crystal & case & functional & remark & result \\
\hline
amorphous TiO2 film surface with an areal OH density of 4.1/nm² & reaction Ru(acac)2(CO)2 → Ru(acac)(CO)2* + acac* (Ru(acac)2(CO)2 = bis(acetylacetonato)dicarbonylruthenium), 1.46 nm² slab cell, gas phase at 10 Pa & transition-state theory on ωB97M-V//r2SCAN+rVV10 & r2SCAN+rVV10 missed its lab check on sticking probabilities; a lower, reacted state exists; one patch of a glass that a learned potential made; the saddle may be that of another motion & Arrhenius parameter Ea for the rate constant from the adsorbed state at 250 °C 0.59 eV; log10 of the rate constant from the adsorbed state in s⁻¹ at 250 °C 7.6; log10 of the backward rate constant (s⁻¹) at 250 °C 10.9; log₁₀ of the forward reaction rate per surface site (s⁻¹) at 250 °C, back reaction ignored 3.7 \\
hydroxylated monoclinic ZrO2(-111), with 4.5 bridging OH per nm², carrying the product of Ru(acac)2(CO)2 → Ru(acac)(CO)2* + acac* & reaction Ru(acac)(CO)2* + H2 → RuH(CO)2* + Hacac, 1.33 nm² slab cell, gas phase at 10 Pa & transition-state theory on ωB97M-V//r2SCAN+rVV10 & not checked against measurements; a higher saddle may lie on the way; the precursor's own reaction is doubtful & Arrhenius parameter Ea for the rate constant from the adsorbed state at 250 °C 1.41 eV; log10 of the rate constant from the adsorbed state in s⁻¹ at 250 °C -3.3; log10 of the backward rate constant (s⁻¹) at 250 °C 12.1; log10 of the reaction probability at 250 °C -15.8 \\
methylated amorphous SiO2 (a model of SiOCH), with 2.8 Si-CH3 and 1.4 OH per nm², carrying the product of O-H* + Ru(EtCp)(NC4H4) → O-Ru(EtCp)* + pyrrole & reaction Ru(EtCp)* + H2 → RuH* + EtCpH, 1.45 nm² slab cell, gas phase at 10 Pa & transition-state theory on ωB97M-V//r2SCAN+rVV10 & not checked against measurements; from a constrained structure, not a true saddle; one patch of a glass that a learned potential made; the adsorbed and transition states count from slightly different forms of the surface; the reference surface relaxed to a lower form; the slab may have a lower form; with estimated vibrations & Arrhenius parameter Ea for the rate constant from the adsorbed state at 250 °C 1.26 eV; log10 of the rate constant from the adsorbed state in s⁻¹ at 250 °C 0.9 \\
amorphous HfO2 film surface with an areal OH density of 6.7/nm² & reaction O-H* + LaCp3 → O-La(C5H5)2* + CpH (LaCp3 = tris(cyclopentadienyl)lanthanum), 1.19 nm² slab cell, gas phase at 10 Pa & transition-state theory on HSE06-D3(BJ)//r2SCAN+rVV10 & r2SCAN+rVV10 missed its lab check on sticking probabilities; one patch of a glass that a learned potential made & Arrhenius parameter Ea for the rate constant from the adsorbed state at 250 °C 0.38 eV; log10 of the rate constant from the adsorbed state in s⁻¹ at 250 °C 8.9; log10 of the backward rate constant (s⁻¹) at 250 °C 6.0; log10 of the reaction probability at 250 °C 0.0 \\
bare C54 TiSi2(001) surface & reaction MoCl5 → MoCl4* + Cl* at a full inhibitor layer of bis(dimethylamino)dimethylsilane (bound by SiMe2(NMe2)2 → SiC4H12N* + C2H6N*; 1.3 per nm²), less one molecule per cell,, 1.57 nm² slab cell, gas phase at 10 Pa & transition-state theory on r2SCAN+rVV10 & not checked against measurements; its electronic state is in doubt; the slab has a lower form; with estimated vibrations & Arrhenius parameter Ea for the rate constant from the adsorbed state at 400 °C 0.16 eV; log10 of the first-order pre-exponential factor for reaction of the adsorbed species in s⁻¹ at 400 °C 13.2; log10 of the rate constant from the adsorbed state in s⁻¹ at 400 °C 12.0; log10 of the backward rate constant (s⁻¹) at 400 °C 9.4; log₁₀ of the forward reaction rate per surface site (s⁻¹) at 400 °C, back reaction ignored 4.1 \\
amorphous Al2O3 film surface with an areal OH density of 7.2/nm² & reaction C11H19O2* + H2 → Hthd + H* at a full inhibitor layer of 2,2,6,6-tetramethyl-3,5-heptanedione (enol) (bound by Hthd + OH* → C11H19O2* + H2O; 1.8 per nm²), 1.11 nm² slab cell, gas phase at 10 Pa & transition-state theory on rev-vdW-DF2//r2SCAN+rVV10 & r2SCAN+rVV10 missed its lab check on layers' densities and losses; a higher saddle may lie on the way; crowded by its periodic images; one patch of a glass that a learned potential made; the slab has a lower form & Arrhenius parameter Ea for the rate constant from the adsorbed state at 250 °C 1.92 eV; log10 of the rate constant from the adsorbed state in s⁻¹ at 250 °C -7.5; log10 of the reaction probability at 250 °C -21.2 \\
(0001)-oriented hexagonal La2O3 with a hydroxyl-terminated surface carrying 10.0 OH sites per nm² & reaction MoCl5 → MoCl4* + Cl*, 1.20 nm² slab cell, gas phase at 10 Pa & transition-state theory on HSE06-D3(BJ)//r2SCAN+rVV10 & r2SCAN+rVV10 missed its lab check on sticking probabilities; a higher saddle may lie on the way; a lower path may exist; includes a rearrangement of the surface; other bonds change too; the slab has a lower form; the surface has many forms, and lower ones may exist & Arrhenius parameter Ea for the rate constant from the adsorbed state at 250 °C 0.24 eV; log10 of the rate constant from the adsorbed state in s⁻¹ at 250 °C 11.0; log₁₀ of the forward reaction rate per surface site (s⁻¹) at 250 °C, back reaction ignored 4.1 \\
clean cobalt (0001) surface & reaction HfCl4 → HfCl3* + Cl* at a full inhibitor layer of 3-hexyne (bound by hexyne → C6H9* + ½ H2; 3.4 per nm²), less one molecule per cell,, 1.47 nm² slab cell, gas phase at 10 Pa & transition-state theory on rev-vdW-DF2//r2SCAN+rVV10 & not checked against measurements; from a constrained structure, not a true saddle; the top may be a constrained point on the way into the layer; with estimated vibrations & Arrhenius parameter Ea for the rate constant from the adsorbed state at 250 °C 0.20 eV; log10 of the rate constant from the adsorbed state in s⁻¹ at 250 °C 10.5; log10 of the backward rate constant (s⁻¹) at 250 °C 9.8; log₁₀ of the forward reaction rate per surface site (s⁻¹) at 250 °C, back reaction ignored 2.4 \\
clean tungsten (110) surface & reaction Ru(acac)3 → Ru(acac)2* + acac* (Ru(acac)3 = tris(acetylacetonato)ruthenium), 1.48 nm² slab cell, gas phase at 10 Pa & transition-state theory on rev-vdW-DF2//r2SCAN+rVV10 & this method missed its lab check on sticking probabilities; a higher saddle may lie on the way; a lower path may exist; a structure isn't fully relaxed; crowded by its periodic images; the adsorbed molecule has a nearly broken bond & Arrhenius parameter Ea for the rate constant from the adsorbed state at 250 °C 1.48 eV; log10 of the rate constant from the adsorbed state in s⁻¹ at 250 °C 0.7; log₁₀ of the forward reaction rate per surface site (s⁻¹) at 250 °C, back reaction ignored 0.7 \\
clean ruthenium (0001) surface & reaction C4H7O2* + H2 → nPrCOOH + H* at a full inhibitor layer of butanoic acid (bound by nPrCOOH → C4H7O2* + ½ H2; 6.3 per nm²), 1.57 nm² slab cell, gas phase at 10 Pa & transition-state theory on rev-vdW-DF2//r2SCAN+rVV10 & r2SCAN+rVV10 missed its lab check on layers' densities and losses & Arrhenius parameter Ea for the rate constant from the adsorbed state at 250 °C 0.83 eV; log10 of the rate constant from the adsorbed state in s⁻¹ at 250 °C 4.8; log10 of the backward rate constant (s⁻¹) at 250 °C 11.4; Arrhenius activation energy for product desorption into the gas phase at 250 °C 0.94 eV; log10 k in s⁻¹ for the product desorption step at 250 °C 11.3; log10 of the reaction probability at 250 °C -8.4 \\
H-passivated Si(110) with a single H bonded to every outermost Si atom & reaction Mo(CO)6 → Mo(CO)5* + CO, 1.25 nm² slab cell, gas phase at 10 Pa & transition-state theory on r2SCAN+rVV10 & this method missed its lab check on sticking probabilities & Arrhenius parameter Ea for the rate constant from the adsorbed state at 250 °C 1.50 eV; log10 of the first-order pre-exponential factor for reaction of the adsorbed species in s⁻¹ at 250 °C 13.2; log10 of the rate constant from the adsorbed state in s⁻¹ at 250 °C -1.3; log10 of the backward rate constant (s⁻¹) at 250 °C 5.2; log10 of the reaction probability at 250 °C -15.6 \\
clean (100) surface of TiN & reaction HfCl4 → HfCl3* + Cl* at a full inhibitor layer of ethanol (bound by EtOH → C2H5O* + ½ H2; 6.7 per nm²), less one molecule per cell,, 1.78 nm² slab cell, gas phase at 10 Pa & transition-state theory on optB88-vdW//r2SCAN+rVV10 & not checked against measurements; from a constrained structure, not a true saddle; the rate leaves out the wait in a deeper state, so may be far too fast; the top may be a constrained point on the way into the layer; with estimated vibrations & Arrhenius parameter Ea for the rate constant from the adsorbed state at 250 °C 0.27 eV; log10 of the backward rate constant (s⁻¹) at 250 °C -8.0; log10 of the reaction probability at 250 °C -1.6 \\
bare Mo(110) & reaction MoO2Cl2 → MoOCl2* + O* at a full inhibitor layer of butanethiol (bound by BuSH → C4H9S* + ½ H2; 5.9 per nm²), less one molecule per cell,, 1.54 nm² cell, gas at 10 Pa & transition-state theory on rev-vdW-DF2//r2SCAN+rVV10 & not checked against measurements; from a constrained structure, not a true saddle; its electronic state is in doubt; the adsorbed precursor is ionized, so this holds only at about one per cell; the top may be a constrained point on the way into the layer; with estimated vibrations & Arrhenius parameter Ea for the rate constant from the adsorbed state at 400 °C 0.21 eV; log10 of the rate constant from the adsorbed state in s⁻¹ at 400 °C 10.6 \\
bare Cu(100) & reaction [C4H9S]* + HfCl4 → Cl* + [C4H9S]HfCl3 at a full inhibitor layer of butanethiol (bound by BuSH → C4H9S* + ½ H2; 5.9 per nm²), 1.01 nm² cell, gas at 10 Pa & transition-state theory on rev-vdW-DF2//r2SCAN+rVV10 & not checked against measurements; a higher saddle may lie on the way; from a constrained structure, not a true saddle; the true top may be higher; with estimated vibrations & Arrhenius parameter Ea for the rate constant from the adsorbed state at 250 °C 2.39 eV; log10 of the rate constant from the adsorbed state in s⁻¹ at 250 °C -10.1; log10 of the reaction probability at 250 °C -24.9 \\
Cl- and NH-capped β-Si3N4(0001) (6.0 and 6.0 sites/nm², respectively) & reaction Ru(tmm)(CO)3 → Ru(tmm)(CO)2* + CO (Ru(tmm)(CO)3 = tricarbonyl(trimethylenemethane)ruthenium), 1.50 nm² slab cell, gas phase at 10 Pa & transition-state theory on r2SCAN+rVV10 & this method missed its lab check on sticking probabilities & Arrhenius parameter Ea for the rate constant from the adsorbed state at 250 °C 1.85 eV; log10 of the first-order pre-exponential factor for reaction of the adsorbed species in s⁻¹ at 250 °C 13.7; log10 of the rate constant from the adsorbed state in s⁻¹ at 250 °C -4.0; log10 of the backward rate constant (s⁻¹) at 250 °C 9.7; log10 of the reaction probability at 250 °C -18.3 \\
Si-OH/Ge-H-terminated Si0.5Ge0.5(100), every dimer having OH on its Si and H on its Ge, on alternate sides of the row & reaction Ge-H* + Ru(EtCp)2 → Ge-Ru(EtCp)* + EtCpH (Ru(EtCp)2 = bis(ethylcyclopentadienyl)ruthenium), 1.22 nm² slab cell, gas phase at 10 Pa & transition-state theory on rev-vdW-DF2//r2SCAN+rVV10 & this method missed its lab check on sticking probabilities; a lower path may exist; crowded by its periodic images; one random arrangement of the alloy & Arrhenius parameter Ea for the rate constant from the adsorbed state at 250 °C 1.94 eV; log10 of the rate constant from the adsorbed state in s⁻¹ at 250 °C -6.0; log10 of the backward rate constant (s⁻¹) at 250 °C 2.9; log10 of the reaction probability at 250 °C -15.9 \\